Computed values

Crystal; Space group; System; Theory; Remark; Result
In-Zn-O in the amorphous phase (In:Zn at. ratio 1:3); -; "O atom (bonded to 2 In and 2 Zn; 2.80 Å from the defect) at an O vacancy holding one H (charge -1; as H on metal; the missing O was bonded to 1 In and 3 Zn; nearest metals Zn at 1.5 Å, Zn at 2.0 Å, Zn at 2.1 Å, In at 2.1 Å and In at 3.5 Å)"; LAK on r2SCAN geometries; "such values missed their lab check; a learned potential made the glass; it may ionize in a larger cell; metals trap two of the electrons, and in HSE06 such forms are almost never as stable as charge +1"; ¹⁷O QCC (C_Q) 3.79 MHz
surface of dried amorphous SiO2, with exposed Si atoms under strain and 1.4 free OH per square nanometre; -; "F atom (in BF2; bonded to B; one of 2 alike) of reacted BF3 (split into BF2 (on O) and F (on Si)), adsorption density 0.69 nm⁻²"; r2SCAN ΔSCF on r2SCAN+rVV10 geometries; "not checked against measurements; one small patch, and a learned potential made the glass; the surface is metastable, as it has a lower form; other products may be lower"; "F 1s core-level shift (CLS) from the line of F bound to B in gas-phase BF3 -1.39 eV; F 1s BE shift, initial-state part (reference: F bonded to B in gas-phase BF3) -0.05 eV; final-state contribution to the F 1s core-level shift relative to F bonded to B in gas-phase BF3 -1.34 eV"
reaction acac* → CH3C(CH)O* + CH3CO* on Cu(111); -; acac: acetylacetonate; harmonic transition-state theory on rev-vdW-DF2; this method missed its lab check on barriers; "log10(k1/s⁻¹), forward step, T = 200 °C -0.9; log10(k1/s⁻¹), forward step, T = 300 °C 1.4; log10(k1/s⁻¹), forward step, T = 400 °C 3.0; log10 of the reverse rate coefficient in s⁻¹ per surface site at 300 °C, for unit coverages of the reacting species 9.6"
AlMe3 adsorbed on Ge(100)-(2×1), with one OH and one H on each dimer, and every OH on the same side of the row; -; coverage 0.78 per nm², reacted: split into AlC2H7O (with OH from the surface, on O) and CH3 (on Ge), 1 Al-C bond opened; HSE06-D3//r2SCAN+rVV10; "not checked against measurements; counts from the monomer, though the vapour can be largely dimers; other products may be lower"; reaction energy for chemisorption from the gas, with reaction at the surface (negative = exothermic) -2.73 eV
(110)/(110) interface of body-centered cubic molybdenum and CsCl-type ScAl; -; from bottom to top, interface supercell of 9:4 surface cells, strain no more than 0.4%, close-packed rows 19° off those of the crystal before; LAK + Landauer transport; "the same calculation in r2SCAN missed its lab check on sharp joins of pure metals; an idealized interface"; "AR 3.47 fΩ m²; mean electron reflection probability for incidence from the lower Mo 82.6 %; mean electron reflection probability, upper ScAl side 49.2 %; area-normalized Landauer conductance 0.1901 ×10¹⁵ S/m²"
hafnium dioxide; No. 29; H in an interstitial position, in the lowest-energy configuration along its migration path; DD-r2SCAN; "a rival form or path lies close; not checked against measurements"; "lowest principal elastic dipole moment at charge +1 and EF = Ev (positive sign: defect expands the lattice) -2.1 eV; second-largest principal value of the elastic dipole tensor Pij at q = +1 with the Fermi level at the valence band edge (positive sign for expansion) 3.4 eV; largest elastic dipole eigenvalue at charge +1, Fermi energy at the valence-band maximum (positive if the lattice expands) 5.3 eV"
low-density non-crystalline InGaZnO4 (mass density 5.24 g/cm³); -; "O atom (bonded to 1 In, 1 Ga and 1 Zn; 3.97 Å from the defect) at interstitial H (charge -1; as a hydroxyl; nearest metals Zn at 2.5 Å, In at 2.7 Å, Zn at 2.7 Å, Ga at 3.0 Å and Zn at 3.2 Å)"; HSE06 on r2SCAN geometries; "such values missed their lab check; a learned potential made the glass; metals trap two of the electrons, and in HSE06 such forms are almost never as stable as charge +1; includes a lasting rearrangement of the glass; the sign means little, as η is near 1"; ¹⁷O QCC (C_Q) 4.66 MHz
W (110), bare; -; "reaction SiH3(nBu) → C4H11Si* + H* (by C-H scission; SiH3(nBu) = butylsilane), lateral cell area: 1.13 nm²"; r2SCAN+rVV10; "this method missed its lab check on barriers; a lower path may exist"; "activation barrier from the adsorbed state 0.79 eV; ETS relative to the separated reactants -2.78 eV"
gaseous Rh(SiH3)(CO)2; -; name: dicarbonyl(silyl)rhodium; ωB97M-V//ωB97X-D3(BJ); not checked against measurements; "IE_v 8.04 eV; adiabatic IE 7.72 eV; vertical electron affinity 1.21 eV; adiabatic electron affinity 1.50 eV; vertical photodetachment energy of the anion 1.79 eV"
clean NiSi(010) surface (indexed in Pnma with b as the shortest axis); -; "surface Ni atom (bonded to 4 Si, and to C of the adsorbate; 0.1 Å below the adsorbate-free surface's top heavy atom) beside intact adsorbed CF, adsorption density 0.89 nm⁻²"; RPBE ΔSCF on r2SCAN+rVV10 geometries; "its lab check passed, but had no case like this; the thin slab distorts; the surface is metastable, as it has a lower form; its calibration, in a metal, may not carry over; a bond of the surface opens"; Ni 2p3/2 core-level binding energy relative to EF (calibrated against one experimental peak) 853.02 eV
bare (100) face of TiN; -; "O atom (bonded to C, and to Ti of the surface; O-C 1.23 Å, O-surface Ti 2.11 Å) of intact adsorbed Mo(CO)6, adsorption density 0.86 nm⁻²"; PBEsol ΔSCF on r2SCAN+rVV10 geometries; not checked against measurements; shift in oxygen 1s binding energy, referred to the vacuum level by adding the adsorbate-free surface's work function, from that of oxygen bonded to carbon in molybdenum hexacarbonyl vapor -5.05 eV
amorphous InGaZnO_x (In/Ga/Zn molar ratio 10/1/1); -; O atom (bonded to 3 In and 1 Zn at 2.01 to 2.43 Å), non-defective cell, melt-quench realization 4; HSE06 on r2SCAN geometries; "such values missed their lab check; a learned potential made the glass"; ¹⁷O QCC (C_Q) 2.14 MHz
the reaction Cu(dmap)2* → Cu(CH3N(CH3)CH2C(CH3)O)(dmap)* + H* on Al-terminated θ-CuAl2(001) precovered with 3.8 CH3 per nm²; -; 1.83 nm² cell, dmap: 1-dimethylamino-2-propoxide; harmonic transition-state theory on optB88-vdW//rev-vdW-DF2; "the same calculation in rev-vdW-DF2 missed its lab check on clean surfaces' barriers; the surface itself rearranges; the layer rearranges into a higher form than its reference, and a lower one may exist; the barrier may be too high, as the path starts above the reactants' lowest state; the search may have missed a lower arrangement of the layer; may be too fast, as any rise to the separated fragments isn't counted"; "log10(k1/s⁻¹), forward step, T = 200 °C -1.8; log10(k1/s⁻¹), forward step, T = 300 °C 1.0; log10(k1/s⁻¹), forward step, T = 400 °C 2.9"
fcc-Rh(111)/H/fcc-Rh(111) with an interfacial H areal density of 3.6 nm⁻²; -; written bottom/top, close-packed rows ∥, the two leads aligned with each other; RPBE; "the same calculation in r2SCAN missed its lab check; an idealized interface"; work of separation W_sep at the weakest plane 3.22 J/m^2
reaction CpH* → (Cp)* + H* on Si-terminated TiSi(210) (axes b < c < a); -; -; optB88-vdW//rev-vdW-DF2; not checked against measurements; reaction energy at infinite separation of the adsorbed species -0.71 eV
amorphous InGaZnO_x (In/Ga/Zn molar ratio 2/3/1); -; "Zn atom (bonded to 4 O; 3.99 Å from the defect) at interstitial H (charge +1; as a hydroxyl; nearest metals In at 2.7 Å, In at 2.8 Å, In at 2.9 Å, In at 2.9 Å and In at 3.0 Å)"; r2SCAN; "such values missed their lab check; a learned potential made the glass"; "zinc-67 quadrupolar coupling C_Q 29.1 MHz; ηQ 0.60"